Simulation summary

Task: estimate the DFT (LDA) result for SnGe in I4̄m2, no. 119 (uniaxial strain ε = +1% along [110]).
Answer: density of states at the Fermi level 0.442 states/eV per atom, average Fermi velocity 12.67 10⁵ m/s and axial stress under uniaxial loading (tensile positive) 1.120 GPa

Task: estimate the DFT-PBEsol result for SrCaCd4Bi4 in P2/m (-3% biaxial strain in the (001) plane) (remark: doubtful: the average over energy may be far from the value at the Fermi level itself, and can even change the other way).
Answer: mean density of states in a window of roughly ±0.2 eV centred on EF 0.066 states/eV per atom

Task: estimate the DFT (LDA) result for CuNiIr in P3m1, no. 156.
Answer: net magnetic moment μ 0.20 μB per atom

Task: estimate the DFT-PBEsol result for paraelectric NbLiO₃ (uniaxial strain ε = +2% along [11̄00]) (remark: doubtful).
Answer: conduction-band effective mass 0.58 m_e

Task: estimate the optB86b-vdW result for delta′-NbN in P6₃/mmc, no. 194.
Answer: softest optical mode frequency at q = 0 (negative if unstable) 177.4 1/cm

Task: estimate the DFT-PBE result for a two-dimensional (2D) nanosheet of SnMoSSe₃.
Answer: mean density of states in a window of roughly ±0.2 eV centred on EF 0.402 states/eV per atom

Q: What does revPBE give for Ta2S5 in Pmmn (remark: doubtful: it includes the strain energy of another functional's geometry)?
A: The E_form is -0.66 eV atom⁻¹.

Q: What does DFT-PBEsol give for hcp Hf in P63/mmc (remark: without LO-TO splitting)?
A: The highest phonon wavenumber at q = 0 (without LO–TO splitting) is 104 1/cm.

Q: What does DFT-PBEsol give for GeGaInSe₄ in I4̄m2, no. 119?
A: The density is 5.955 g/cc, the average nearest-neighbour interatomic distance is 2.602 angstrom, the unit-cell edge length a is 5.480 angstrom, the c is 10.64 angstrom and the average Ga-site bond length (6 nearest neighbors) is 2.675 angstrom.

Q: What does PW91 give for GaAlNAs in Pmm2 (+1.5% uniaxial strain along [100], other dimensions held) (remark: doubtful)?
A: The mean density of states in a window of roughly ±0.2 eV centred on EF is 0.111 states/eV per atom.

Task: estimate the DFT-PBEsol result for NiSnTe₂ in R3̄m, no. 166.
Answer: mean density of states in a window of roughly ±0.2 eV centred on EF 0.646 states/eV per atom and average Fermi velocity 7.284 10⁵ m/s

Task: estimate the DFT-PBE result for hexagonal FeSe in P63/mmc (+1.5% biaxial strain in the (0001) plane, other dimensions held).
Answer: mean density of states in a window of roughly ±0.2 eV centred on EF 1.091 states/eV per atom, average Fermi velocity 3.001 10⁵ m/s, spin polarization P close to the Fermi level -44.92 %, maximum site-projected spin moment 2.425 Bohr magnetons, strain energy Es 3.648 meV/atom and ⟨σ∥⟩ (tension positive) 2.420 GPa